When Rb₂CoO₃ (rubidium cobalt oxide) (Cmce) is calculated with PBEsol (remark: not the ground state), the atomic volume is 18.1 Å^3/atom.
We ran MACE-MPA-0 (machine-learned potential) on the V-Cr-Ir compound VCr₄Ir₅ (P4/mmm) and found that its ΔH_f is -0.24 eV/atom.
We ran r²SCAN+D3(BJ)-ATM on a (11-20) slab of α-strontium monouranate (7.8 Å thick) and found that its ionization potential is 5.00 eV.
When a (100) slab of Y-Zr-Bi compound YZrBi (I4/mmm) (4.3 Å thick) is calculated with HSE06 (remark: doubtful: it includes the strain energy of another functional's geometry), the surface formation energy is 1.31 J/m².
When a neutral Nb-on-Co antisite in NbRhCo4 (F-43m) (24-atom cell, from the pure elements) is calculated with PBEsol, the E_f is 0.44 eV.
We ran r²SCAN+D3(BJ)-ATM on the (001) surface of TiMoSi (Pnma) (12.0 Å film) and found that its theoretical bandgap is 0.00 eV.
We ran HSE06 on Mg substituting for Ga in Nb2GaC MAX phase (P63/mmc) (1 in 8) and found that its substitution energy E_sub is 1.06 eV.
When I substituting for S in Cu2ZnSnS4 (I-4) (1 in 16) is calculated with HSE06, the theoretical largest gap near E_F is 0.479 eV and the theoretical energy gap between occupied and unoccupied states is 0.000 eV.
We ran r2SCAN on a neutral Ba interstitial in Ba2AgZn3Sn4 (P-4m2) (30-atom cell, from the pure elements) and found that its E_f is 3.41 eV.
We ran LDA on the point defect Ag(Sn)⁰ in Ag-In-Sn compound Ag₅In₂Sn (Pmmm) (simulation box of 32 atoms) (remark: doubtful: the k-mesh, or the interpolation on it, may be too coarse) and found that its density of states within about 0.4 eV of the Fermi energy is 0.318 states/eV per atom.
We ran AM05 on Hf3N2O3 (Cmc21) and found that its theoretical largest gap near E_F is 3.252 eV and its theoretical energy gap between occupied and unoccupied states is 3.252 eV.
We ran PBEsol+DMFT on half-Heusler MnAuSb and found that its largest persistent d-electron local moment in the paramagnet is 4.007 μB and its largest instantaneous d-shell magnetic moment is 4.071 μB.
We ran r2SCAN on a (010) slab of TiVO₃ (titanium vanadium oxide) (P2₁/m) (10.1 Å thick) (remark: doubtful) and found that its conduction band minimum below the vacuum level is 3.40 eV.
We ran HISS on Fe₆CoGe (iron cobalt germanide) (C2/m) and found that its density of states within about 0.4 eV of the Fermi energy is 0.175 states/eV per atom, its spin polarization near E_F is 7.42 % and its maximum site-projected spin moment is 3.266 μB.
We ran MACE-MPA-0 (machine-learned potential) on MoCoNiSi3 (Pm) and found that its incompressibility is 178 GPa.
We ran r2SCAN on the (001) surface of Nb5GaSn2 (C2/c) (11.5 Å film) and found that its surface formation energy is 1.90 J/m².
When a (100) slab of Sr-Sc-In compound SrScIn (P4/nmm) (12.3 Å thick) is calculated with PBEsol, the surface formation energy is 0.93 J/m².
When a (100) thin film of Mg-Y-In compound MgY₄In₃ (≈10-Å-thick layer, film plane {110} in the underlying cubic frame, outermost In exchanged for Pb) is calculated with HSE06, the theoretical bandgap is 0.00 eV.
We ran HSE06 on the (010) surface of Ca2CdSb2 (Pnma) (9.2 Å film) and found that its conduction band minimum below the vacuum level is 3.21 eV.
When a (11-20) slab of elemental ruthenium (R-3m) (4.0 Å thick) is calculated with AM05 (remark: doubtful: it includes the strain energy of another functional's geometry), the surface formation energy is 3.61 J/m².
We ran r2SCAN on the point defect V(Ta)⁰ (8-fold site) in Ta-Ru-Ir-Al compound Ta₂Ru₃IrAl₂ (P4mm) (simulation box of 32 atoms) and found that its density of states within about 0.4 eV of the Fermi energy is 0.410 states/eV per atom.
We ran optB88-vdW on a (110) slab of AuGeP₂ (I-42d) (7.8 Å thick) and found that its ionization potential is 5.34 eV.
When a (100) slab of LiAuS₂ (lithium gold sulfide) (C2/m) (13.4 Å thick) is calculated with AM05, the ionization potential is 5.73 eV.
We ran r²SCAN+rVV10 on CaTlBr₃ (calcium thallium bromide) (P2₁/m) and found that its average interlayer spacing is 6.579 Å.